| formula | case | theory | remark | result |
|---|---|---|---|---|
| bare cubic TaN(100), distorted | reaction HfCp(OMe)3 → C8H13HfO3* + H* (by C-H scission, with the H going to the surface's N; HfCp(OMe)3 = (cyclopentadienyl)trimethoxohafnium), 1.54 nm² periodic slab model | r2SCAN+rVV10 | the ideal slab's distortion is peculiar to this cell | d_TS(H–N) of the bond formed in the reaction 1.28 Å; C–H separation at the saddle point for the bond that breaks 1.53 Å; lower bound on the magnitude of the imaginary vibrational frequency at the transition state 1406 cm-1 |
| model ruthenium native oxide, disordered RuO2 on Ru(0001), OH density 3.8 per nm² | tetrakis(dimethylamido)titanium adsorbed, 1.57 nm² periodic slab model | transition-state theory on rev-vdW-DF2//r2SCAN+rVV10 | not checked against measurements; includes a change of the surface's moments; includes a rearrangement of the surface; its electronic state is in doubt; one patch of a glass that a learned potential made | Arrhenius activation energy E_a,des for desorption of the intact molecule, T = 250 °C 2.47 eV; log10 k_des (k_des in s⁻¹) for desorption of the intact molecule at 150 °C -6.0; log10 k_des (k_des in s⁻¹) for desorption of the intact molecule at 250 °C -0.4; log10 k_des (k_des in s⁻¹) for desorption of the intact molecule at 350 °C 3.4; log10 k_des (k_des in s⁻¹) for desorption of the intact molecule at 450 °C 6.1 |
| amorphous Al2O3 with 7.2 OH/nm² | reaction O-H* + ZnEt2 → O-ZnEt* + C2H6 (ZnEt2 = diethylzinc) at a full inhibitor layer of (dimethylamino)trimethylsilane (bound by SiMe3(NMe2) + H* → SiC3H9* + C2H7N; 2.7 per nm²), 1.11 nm² periodic slab model | r2SCAN+rVV10 | one patch of a glass that a learned potential made; the slab has a lower form | reacting H–C bond distance at the saddle point 1.44 Å; reacting Zn–O bond distance at the saddle point 2.76 Å; reacting O–H bond distance at the saddle point 1.22 Å; reacting Zn–C bond distance at the saddle point 2.13 Å |
| bare TiN(100) | reaction Mo(cht)(CO)3 → C10H7MoO3* + H* (by C-H scission, on the surface's metal atoms; Mo(cht)(CO)3 = tricarbonyl(cycloheptatriene)molybdenum) at a full inhibitor layer of pyridine (bound by pyridine → C5H4N* + ½ H2; 4.5 per nm²), less one molecule per cell,, 1.78 nm² cell | optB88-vdW//r2SCAN+rVV10 | not checked against measurements; its electronic state is in doubt | activation barrier relative to the adsorbed state 2.35 eV |
| amorphous HfO2 with 6.7 OH per nm² | reaction [C6H6N]* + HfCpCl3 → Cl* + [C6H6N]Hf(C5H5)Cl2 (HfCpCl3 = trichloro(cyclopentadienyl)hafnium) at a full inhibitor layer of aniline (bound by aniline + OH* → C6H6N* + H2O; 4.2 per nm²), less one molecule per cell,, 1.19 nm² cell, gas at 10 Pa | transition-state theory on HSE06-D3(BJ)//r2SCAN+rVV10 | not checked against measurements; from a constrained structure, not a true saddle; one patch of a glass that a learned potential made; with estimated vibrations | Arrhenius activation energy at 250 °C, relative to the adsorbed state 0.89 eV; log10[k(250 °C)/s⁻¹] for the adsorbed precursor state reacting 3.4; log10 of the probability of reaction per gas-surface collision at 250 °C -6.6 |
| a-SiO2 (4.1 Si-CH3/nm²) | bis(cyclopentadienyl)ruthenium adsorbed, 1.45 nm² supercell, gas pressure 10 Pa | transition-state theory on r2SCAN+rVV10 | not checked against measurements; one patch of a glass that a learned potential made; the slab may have a lower form | log10 of the equilibrium fractional coverage by the intact molecule at 250 °C, ignoring reactions -7.9 |
| amorphous InGaZnO4 with 6.9 OH/nm² | reaction O-H* + Ru(dmbd)(CO)3 → O-Ru(CO)3(dmbd·H)* (Ru(dmbd)(CO)3 = tricarbonyl(2,3-dimethylbutadiene)ruthenium), 1.16 nm² periodic slab model | optB88-vdW//r2SCAN+rVV10 | r2SCAN+rVV10 missed its lab check on barriers; a lower path may exist; one patch of a glass that a learned potential made; the slab has a lower form | activation barrier relative to the adsorbed state 1.72 eV; E_TS relative to the separated reactants 0.70 eV |
| clean (10-10) surface of ruthenium | reaction MoO2Cl2 → MoO2Cl* + Cl* at a full inhibitor layer of aniline (bound by aniline → C6H6N* + ½ H2; 3.3 per nm²), less one molecule per cell,, 0.92 nm² periodic slab model | optB88-vdW//r2SCAN+rVV10 | not checked against measurements; from a constrained structure, not a true saddle; its electronic state is in doubt; r2SCAN+rVV10's magnetism here may be an artefact | E_TS relative to the separated reactants -1.64 eV; activation barrier relative to the adsorbed state 0.54 eV |
| amorphous WO3 with 4.1 OH per nm² (a model of tungsten's native oxide), carrying the product of O-H* + Mo(cht)(CO)3 → O-Mo(CO)3(cht·H)* | reaction Mo(CO)3(cht·H)* + H2 → MoH(CO)3* + cht·H2, 1.46 nm² cell, gas at 10 Pa | transition-state theory on rev-vdW-DF2//r2SCAN+rVV10 | not checked against measurements; a higher saddle may lie on the way; one patch of a glass that a learned potential made; other bonds change too; the precursor's own reaction is doubtful | lg(k_rev/s⁻¹), T = 250 °C 1.1 |
| amorphous Si3N4 with 4.3 NH2 and 4.3 NH per nm² | reaction NH2* + ethanedithiol → C2H5S2* + NH3 (ethanedithiol = 1,2-ethanedithiol), 1.16 nm² cell, gas at 10 Pa | transition-state theory on rev-vdW-DF2//r2SCAN+rVV10 | this method missed its lab check on sticking probabilities; its edge-sharing tetrahedra may be unusually reactive; one patch of a glass that a learned potential made; the saddle covers only part of the step; the slab has a lower form | lg(k_rev/s⁻¹), T = 250 °C 2.8 |
| clean (0001) surface of cobalt | bis(cyclopentadienyl)cobalt adsorbed on a full inhibitor layer of butanethiol (bound by BuSH → C4H9S* + ½ H2; 6.1 per nm²), less one molecule per cell,, 1.47 nm² periodic slab model | optB88-vdW//r2SCAN+rVV10 | not checked against measurements; its electronic state is in doubt | molecular ΔE_ads (negative for binding) -0.68 eV |
| clean (110) surface of tungsten | (cyclopentadienyl)tris(dimethylamido)hafnium adsorbed on a full inhibitor layer of benzenethiol (bound by PhSH → C6H5S* + ½ H2; 2.0 per nm²), less one molecule per cell,, 1.48 nm² supercell, gas pressure 10 Pa | transition-state theory on r2SCAN+rVV10 | not checked against measurements; with estimated vibrations | log10 of the equilibrium fractional coverage by the intact molecule at 250 °C, ignoring reactions 0.0 |